diamond cubic Si (space group Fd-3m), Mg on Si's site, charge 0, C3v but nearly Td symmetry
functional: PBEsol at r2SCAN's lattice
mean bond length d_Mg–Si from the defect Mg to its 4 nearest Si atoms (64-atom host supercell, 1×1×1 k-mesh): 2.556 Å